First-principles data

Q: What does LAK on r2SCAN geometries give for an O atom (bonded to 1 In, 1 Ga and 2 Zn; 3.12 Å from the defect) at interstitial H (charge -1; as H on metal; nearest metals Zn at 1.6 Å, Zn at 1.8 Å, In at 2.7 Å, In at 2.7 Å and Zn at 3.2 Å) in InGaZnO₄ with an amorphous structure (remark: such values missed their lab check; a learned potential made the glass; usually not the lowest form at this charge; includes a lasting rearrangement of the glass)?
A: The ¹⁷O QCC (C_Q) is -2.86 MHz.

Task: estimate the B2GP-PLYP-D3(BJ)//ωB97X-D3(BJ) result for dissociative ionization of gaseous CrOF₄ into CrF₄ + O⁺ + 2 e⁻ by electron impact (remark: not checked against measurements).
Answer: Eth (thermochemical, 0 K) 16.92 eV

Task: estimate the collision-limit rate theory on PBE0-D3(BJ)//ωB97X-D3(BJ) result for the gas-phase reaction HfCl4 + SiH(OSiH3)3 → Hf(Si(OSiH3)3)Cl3 + HCl (second reactant: a molecular model of a hydride; surface modeled: silica) (remark: not checked against measurements; no saddle was found, and the real rate may be far lower; the new group bends back onto the metal, which a surface may not allow; one step's saddle wasn't found in DFT).
Answer: log10 of the upper-bound bimolecular rate constant in cm³/(molecule·s) at 100 °C (high-pressure limit) -39.2, log10 of the upper-bound bimolecular rate constant in cm³/(molecule·s) at 200 °C (high-pressure limit) -33.1, log10 of the upper-bound bimolecular rate constant in cm³/(molecule·s) at 300 °C (high-pressure limit) -29.1 and log10 of the upper-bound bimolecular rate constant in cm³/(molecule·s) at 400 °C (high-pressure limit) -26.3

Q: What does ωB97M-V//ωB97X-D3(BJ) give for the dissociation of Fe(CO)₃(PH₃)⁺ into Fe(CO)₂(PH₃) and CO⁺ in the gas phase (remark: not checked against measurements; the double hybrid and the other functionals disagree; a ground state's spin is unsure)?
A: The ΔE of dissociation at 0 K is 9.08 eV.

Task: estimate the rev-vdW-DF2//r2SCAN+rVV10 result for the reaction [C4H11O2Si]* + Mo(CO)6 → [C4H11O2Si]Mo(CO)5* + CO at a full inhibitor layer of butyltrihydroxysilane (bound by Si(nBu)(OH)3 + H* → SiC4H11O2* + H2O; 2.8 per nm²), less one molecule per cell, on amorphous SiO₂ film surface with an areal OH density of 4.1/nm² (1.45 nm² supercell) (remark: not checked against measurements; one patch of a glass that a learned potential made; the slab has a lower form).
Answer: ΔE‡ relative to the separated reactants 0.72 eV, surface reaction barrier starting from the adsorbed state 1.38 eV, energy of the adsorbed products relative to the separated reactants 0.30 eV and reaction energy from the separated reactants to the separated products 0.30 eV

Task: estimate the ωB97M(2)//PBE0-D3(BJ) result for the gas-phase reaction SeMe(NHtBu) → SeMe + NHtBu (remark: not checked against measurements).
Answer: DH_298 (bond dissociation enthalpy) 234.3 kJ/mol

Task: estimate the LAK on r2SCAN geometries result for an O atom (bonded to 3 In and 1 Zn; 3.33 Å from the defect) at an O vacancy (charge 0; the missing O was bonded to 3 In and 1 Zn; nearest metals Zn at 1.6 Å, In at 1.9 Å, In at 2.5 Å, In at 2.9 Å and In at 3.1 Å) in amorphous indium gallium zinc oxide with an atomic ratio of In:Ga:Zn = 3:1:2 (remark: such values missed their lab check; a learned potential made the glass; it may ionize in a larger cell; the sign means little, as η is near 1).
Answer: ¹⁷O QCC (C_Q) -2.98 MHz

Q: What does rev-vdW-DF2//r2SCAN+rVV10 give for the reaction Si-H* + MoO2Cl2 → Si-Cl* + MoHO2Cl on (0001) face of 4H-SiC with a single hydrogen atom on every outermost silicon (0.98 nm² supercell) (remark: r2SCAN+rVV10 missed its lab check on barriers; on the hexagonally stacked one of this polytype's two terraces)?
A: The surface reaction barrier starting from the adsorbed state is 1.57 eV and the ΔE‡ relative to the separated reactants is 1.29 eV.

Q: What does r2SCAN+rVV10 give for Mo(C₆H₆)₂ adsorbed on amorphous Si₃N₄ (NH₂: 4.3 nm⁻², NH: 4.3 nm⁻²) (molecular adsorption, coverage 0.86 nm⁻²) (remark: one small patch, and a learned potential made the glass; the surface is metastable, as it has a lower form)?
A: The surface preparation energy (distortion to the adsorption geometry) is 0.00 eV, the adsorbate deformation energy is 0.02 eV, the ΔE_int of the deformed adsorbate and slab is -0.85 eV and the nonlocal correlation contribution to the adsorption energy (dispersion) is -0.51 eV.

Task: estimate the r2SCAN+rVV10 result for HfCl4 adsorbed on a full inhibitor layer of aniline (bound by aniline + OH* → C6H6N* + H2O; 2.7 per nm²), less one molecule per cell, on amorphous TiO₂ film surface with an areal OH density of 4.1/nm² (1.46 nm² supercell) (remark: one patch of a glass that a learned potential made).
Answer: d_min(Cl_molecule–Ti_surface) 2.58 Å, shortest distance from the molecule's Hf to an inhibitor's N 2.30 Å, d_min(Hf_molecule–O_surface) 2.15 Å, Hf height of the precursor above the pristine layer's top heavy atom -2.5 Å and net Bader charge of the adsorbed molecule -0.10 e

Q: What does r2SCAN give for Th at a Σ = 5 (001) twist boundary in fcc Ir (solute at the Ir site with the most free volume, 1 atom per 0.74 nm²) (remark: this method missed its lab check)?
A: The segregation energy relative to a substitutional site in bulk Ir (negative = favorable segregation) is -2.19 eV.

Task: estimate the r2SCAN result for a Ga atom (neighbours O at 1.85, 1.90 and 1.90 Å; nearest metal Zn at 2.89 Å; 1.77 Å from the defect) with the most spin in its sphere at an O vacancy (charge +1; the missing O was bonded to 2 Ga and 2 Zn; nearest metals Ga at 1.8 Å, Ga at 1.8 Å, Zn at 2.3 Å, Zn at 2.4 Å and Zn at 3.5 Å) in amorphous Ga-Zn oxide (Ga:Zn = 1:1) (remark: not checked against measurements; a learned potential made the glass; this method's Ga and In couplings were 30 to 70% too small in two measured radicals; the isotropic part lacks core polarization; this form is never the stable one in HSE06).
Answer: ⁶⁹Ga Fermi-contact hyperfine constant 1932 MHz, ⁶⁹Ga hyperfine tensor principal component with the smallest absolute value 1871 MHz, ⁶⁹Ga hyperfine tensor eigenvalue of second-largest magnitude 1875 MHz and ⁶⁹Ga hyperfine tensor eigenvalue of greatest magnitude 2051 MHz

Q: What does LC-ωPBE-D3(BJ)/SMD//B3LYP-D4 with no outer waters give for the aqueous conversion of [Fe(C2H6O7P2)(H2O)4] (octahedral, quintet, ligand bound by 2 phosphoryl O, protonated at alcohol O and phosphoryl O ×2) to [Fe(C2H6O7P2)(H2O)3] (octahedral, quintet, ligand bound by 1 alcohol OH and 2 phosphoryl O, protonated at coordinated alcohol O and phosphoryl O ×2) (balanced by liquid water; ligand, in any protonation state: 1-hydroxyethane-1,1-diphosphonate) (remark: not checked against measurements)?
A: The change in standard Gibbs free energy at 25 °C is 0.1 kJ/mol.

Q: What does r2SCAN+rVV10//rev-vdW-DF2 give for the reaction Ni(EtCp)* + H* → Ni* + EtCpH* on Si-terminated NiSi2(111) (EtCpH: 1-ethylcyclopentadiene) (remark: the same calculation in rev-vdW-DF2 missed its lab check; the path may rise further; only an estimate, as no saddle converged)?
A: The activation energy relative to the separately adsorbed reactants is 1.55 eV.

Task: estimate the RPBE + Boltzmann transport result for Ni₂LaSi (R3̄m) (remark: the same calculation in r2SCAN missed its lab check).
Answer: ρa(673 K), phonon-limited 33.8 μΩ cm, electrical resistivity due to phonon scattering at 673 K, current along c 122 μΩ cm and direction-averaged phonon-limited resistivity at 673 K 44.6 μΩ cm

Q: What does HSE06 give for substitutional F on the O site in amorphous In-Ga-O (In:Ga = 1:5) (on a threefold-coordinated O site with Ga (1.84, 1.87 Å) and In (2.09 Å) neighbors in the pristine host) (remark: a learned potential made the glass; not checked against measurements; one site in one model; includes a lasting rearrangement of the glass)?
A: The charge-state transition level (-/+) under the CBM is -0.33 eV.